Ir(CH2CHCH2)(CO)3* + O* → Ir(CH2CCH2)(CO)3* + OH* over Ir(211) at an O precoverage of 7.7 per nm², in-plane cell area 1.82 nm²
functional: RPBE//rev-vdW-DF2
remark: an adsorbed state may be short-lived; it may split as it lands; the barrier may be too high, as the path starts above the reactants' lowest state
activation energy relative to the separately adsorbed reactants: 2.60 eV

H2O2* + O* → OOH* + OH* over Mo(110) at an O precoverage of 10.7 per nm², in-plane cell area 1.12 nm²
functional: optB88-vdW//rev-vdW-DF2
remark: the same calculation in rev-vdW-DF2 missed its lab check on clean surfaces' barriers; an adsorbed state may be short-lived; the layer has a lower arrangement that the search missed; the layer rearranges into a higher form than its reference, and a lower one may exist; only an estimate, as no saddle converged
activation energy relative to the separately adsorbed reactants: 0.54 eV

reaction Ti(CH3CH(CH3)O)4* + H* → Ti(CH3CH(CH3)O)3* + CH3CH(CH3)OH* on Si/Ti-terminated C54-TiSi2(131) (axes a < b < c)
functional: rev-vdW-DF2
remark: this method missed its lab check; the saddle is only one stage's, and another may be higher; DFT didn't follow the whole path
activation energy relative to the separately adsorbed reactants: 1.45 eV

the reaction Ni(acac)2* + O* → Ni(acac)* + CH3C(O)2CHC(CH3)O* on Ni(111), acac: acetylacetonate
functional: r2SCAN+rVV10//rev-vdW-DF2
remark: the same calculation in rev-vdW-DF2 missed its lab check; its magnetic state may differ from rev-vdW-DF2's
activation energy relative to the separately adsorbed reactants: 1.40 eV

reaction of adsorbed NH3 with adsorbed F to form adsorbed NH2 and adsorbed HF on the Al-terminated (10-11) facet of Ni2Al3
functional: optB88-vdW//rev-vdW-DF2
remark: the same calculation in rev-vdW-DF2 missed its lab check; a lower minimum lies just before the saddle
activation energy relative to the separately adsorbed reactants: 1.53 eV

the reaction W(C6H6)* + O* → W* + cyclo[CH(O)CHCHCHCHCH]* on W(110)
functional: optB88-vdW//rev-vdW-DF2
remark: the same calculation in rev-vdW-DF2 missed its lab check; an adsorbate's ring lies on the surface, and has nearly left its metal; the barrier may be far too high, as the path may not begin at the reactant's lowest pose; only an estimate, as no saddle converged
activation energy relative to the separately adsorbed reactants: 2.39 eV

reaction Ru(hfac)2(CO)2* + O* → Ru(hfac)2(CO)* + CO2* on Ru(0001), hfac: hexafluoroacetylacetonate
functional: RPBE//rev-vdW-DF2
remark: a lower path, on which other bonds change too, may exist
activation energy relative to the separately adsorbed reactants: 1.18 eV

the reaction Al(CH3CH(CH2)CH3)* + H* → Al* + CH3CH(CH3)CH3* on Al-terminated D023-ZrAl3(110)
functional: RPBE//rev-vdW-DF2
activation energy relative to the separately adsorbed reactants: 1.77 eV

NiCl2* + H* ⟶ NiCl* + HCl* on the mixed Ni-Si termination of NiSi(010) with axes b < a < c
functional: rev-vdW-DF2
remark: this method missed its lab check; the surface itself rearranges
activation energy relative to the separately adsorbed reactants: 1.25 eV

reaction TiI4* + Al* → TiI3* + AlI* on Al-terminated γ-TiAl(110) precovered with 17.5 Al per nm², in-plane cell area 1.37 nm²
functional: rev-vdW-DF2
remark: this method missed its lab check on clean surfaces' barriers; an adsorbed state may be short-lived; it may split as it lands
activation energy relative to the separately adsorbed reactants: 0.20 eV

reaction Rh(EtCp)(chd)* + H* → Rh(chd)* + EtCpH* on Rh(100), EtCpH: 1-ethylcyclopentadiene, chd: 1,3-cyclohexadiene
functional: rev-vdW-DF2
remark: this method missed its lab check; the path may rise further; only an estimate, as no saddle converged
activation energy relative to the separately adsorbed reactants: 0.23 eV

reaction of adsorbed H2 with adsorbed Br to give adsorbed HBr and adsorbed H on the Si-terminated (110) surface of Mo5Si3
functional: optB88-vdW//rev-vdW-DF2
remark: the same calculation in rev-vdW-DF2 missed its lab check; DFT didn't follow the whole path
activation energy relative to the separately adsorbed reactants: 1.55 eV